First-principles data

silicon with gallium and phosphorus concentrations of 10^19.75 and 10^16 cm⁻³ respectively, grown at 1200 °C under a hydrogen partial pressure of 10^−4 bar and post-annealed at 600 °C; r2SCAN (remark: in holes, at the solubility limit); log10 of the doping limit in cm⁻³ 20.51
Pd-Cu-Ag-Au compound Pd2CuAg4Au2 [C2/m, monoclinic], (2 0 1)-oriented surface; RPBE; energy of oxygen adsorption with the revised Perdew–Burke–Ernzerhof (RPBE) functional 1.65 eV; adsorption energy of OOH calculated with the RPBE functional 3.94 eV; RPBE adsorption energy of O relative to that of OOH -2.29 eV
indium tin fluoride (InSnF3) [R-3, rhombohedral]; optB86b-vdW; E_form -2.09 eV per atom
negatively charged NV center in diamond with back-site silicon, a strain of (0%, 0%, +1%) and isotopic abundances of 0.53% ¹³C and 10% ²⁹Si; r2SCAN hyperfine tensors in a cluster-correlation expansion; Ramsey dephasing time 3.32 µs; T_2 1.84 ms
RaAuBi [P63/mmc]; r2SCAN+rVV10; magnetic moment 0.00 μ_B/atom
Sr in a 10 nm thick Ga20In16N36 layer; HSE06 with charge correction, with the valence edge from PBE+U shifted to HSE06; trap energy E_T − E_V 0.7887 eV
WSe2, doped with 10^20.3 cm⁻³ Nb, grown at 700 °C with anion share 0.65; r2SCAN; base-10 logarithm of the hole concentration per cm³ 20.30; acceptor level above the valence band maximum 0.0823 eV; μ − μ_sat -0.230 eV
SrBe3O4 [P-62c]; DD-r2SCANH with spin-orbit coupling; theoretical band-gap energy 7.42 eV
β-MoB2 [R-3m]; r2SCAN; theoretical band-gap energy 0.00 eV [measured: MoB2 (hexagonal, P6/mmm): band gap 0 eV (metallic, no gap)]
potassium lanthanum telluride (KLaTe2) [R-3m, rhombohedral]; r2SCAN+rVV10; magnetic moment 0.00 μ_B/atom
zinc platinum vanadium oxide (ZnPtV2O8) [Pmma, orthorhombic]; HSE06; theoretical band-gap energy 2.54 eV
BaCuP [P63/mmc]; r2SCAN; volume per atom 23.3 Å^3/atom